Simulation summary

Within hybrid DFT (HSE06), Ga on the Cu site in wurtz-stannite ZnCu2SiS4 (substituted fraction x = 1/8) is found to have a lattice constant a of 7.339 Å, a lattice parameter b of 6.616 Å, a lattice parameter c of 6.197 Å, an average distance from the dopant site to its 4 nearest neighbors of 2.607 Å and a relative change in mean atomic volume of 2.597 %.
tetragonal Pt7Fe8Sb (space group I4/mmm, #139) (middle dopant pair) was studied in DFT (r2SCAN), where its lattice constant a equals 7.665 Å, its lattice parameter c equals 15.49 Å and its closest separation of the Sb atom pair equals 3.854 Å.
Na on the Nb site (8-fold site) in Mn5Si3-type Nb5Si3 (substituted fraction x = 1/20) was studied in DFT (r2SCAN), where its lattice constant a equals 7.560 Å, its lattice parameter c equals 5.263 Å, its average distance from the dopant site to its 8 nearest neighbors equals 2.686 Å and its relative change in mean atomic volume equals 0.307 %.
Ta substituting for In in wurtzite InAs (space group P63mc) (12.5% Ta) was studied in DFT (r2SCAN), where its lattice constant a equals 4.301 Å, its lattice parameter c equals 7.061 Å, its average distance from the dopant site to its 4 nearest neighbors equals 2.552 Å and its relative change in mean atomic volume equals -0.758 %.
S on the P site in tetragonal TiLaPO (space group P4/nmm, #129) (substituted fraction x = 1/8) was studied in DFT (r2SCAN), where its lattice constant a equals 4.084 Å, its lattice parameter c equals 8.999 Å, its average distance from the dopant site to its 4 nearest neighbors equals 2.493 Å and its relative change in mean atomic volume equals -0.629 %.
Nb on the Te site (3-fold site) in tetragonal Ga2Te5 (space group I4/m, #87) (substituted fraction x = 1/20) was studied in hybrid DFT (HSE06), where its lattice constant a equals 8.062 Å, its lattice parameter c equals 6.735 Å, its average distance from the dopant site to its 2 nearest neighbors equals 2.696 Å and its relative change in mean atomic volume equals -4.264 %.
F on the Cl site in tetragonal Na2H4BO4Cl (space group P4/nmm, #129) (substituted fraction x = 1/4) was studied in DFT (r2SCAN), where its lattice constant a equals 7.107 Å, its lattice parameter c equals 4.775 Å, its average distance from the dopant site to its 4 nearest neighbors equals 2.034 Å and its relative change in mean atomic volume equals -3.643 %.
trigonal Zn2MgSeTe2 (space group P3m1, #156) was studied in DFT (r2SCAN), where its lattice constant a equals 4.290 Å and its lattice parameter c equals 10.58 Å.
Fe on the Ge site in post-perovskite MgGeO3 (16.7% Fe substitution) was studied in DFT (PBEsol), where its lattice constant a equals 2.819 Å, its lattice parameter b equals 9.323 Å, its lattice parameter c equals 6.930 Å, its average distance from the dopant site to its 6 nearest neighbors equals 1.890 Å and its relative change in mean atomic volume equals -0.764 %.
Within DFT (r2SCAN), monoclinic La4SbP2Se (space group P2/m, #10) is found to have a lattice constant a of 7.562 Å, a lattice parameter b of 4.372 Å and a lattice parameter c of 7.647 Å.
Within DFT (r2SCAN), Sc substituting for V in Ta2VO6 (space group P42/mnm) (1 in 4) (remark: not the ground state) is found to have a lattice constant a of 4.773 Å, a lattice parameter c of 9.179 Å, an average distance from the dopant site to its 6 nearest neighbors of 2.109 Å and a relative change in mean atomic volume of 0.810 %.
Nb substituting for Ta (site 3 of 3) in Ta6VC7 (space group R-3m) (16.7% Nb) was studied in DFT (r2SCAN), where its lattice constant a equals 3.136 Å, its lattice parameter c equals 53.45 Å, its average distance from the dopant site to its 6 nearest neighbors equals 2.231 Å and its relative change in mean atomic volume equals 0.146 %.
Sb on the Se site in tetragonal ZnLiRbSe2 (space group I-4m2, #119) (substituted fraction x = 1/18) was studied in hybrid DFT (HSE06), where its lattice constant a equals 4.177 Å, its lattice parameter c equals 14.42 Å, its average distance from the dopant site to its 4 nearest neighbors equals 2.750 Å and its relative change in mean atomic volume equals 1.608 %.
Mn on the Zn site (site 2 of 3) in monoclinic Zn3HgCd3Te7 (space group Cm, #8) (substituted fraction x = 1/9) was studied in DFT (r2SCAN), where its lattice constant a equals 14.97 Å, its lattice parameter b equals 4.502 Å, its lattice parameter c equals 13.53 Å, its average distance from the dopant site to its 4 nearest neighbors equals 2.736 Å and its relative change in mean atomic volume equals 0.502 %.
Ge on the Al site (site 1 of 2) in rhombohedral Al3Pd4Ti (space group R-3m, #166) (substituted fraction x = 1/12) was studied in DFT (r2SCAN), where its lattice constant a equals 4.357 Å, its lattice parameter c equals 21.46 Å, its average distance from the dopant site to its 8 nearest neighbors equals 2.728 Å and its relative change in mean atomic volume equals 0.701 %.
Within r2SCAN+D3(BJ), Bi on the Sb site (site 2 of 2) in trigonal AuSb4Te7 (space group P-3m1, #164) (substituted fraction x = 1/12) is found to have a lattice constant a of 4.260 Å, a lattice parameter c of 23.72 Å, an average distance from the dopant site to its 6 nearest neighbors of 3.136 Å and a relative change in mean atomic volume of 0.572 %.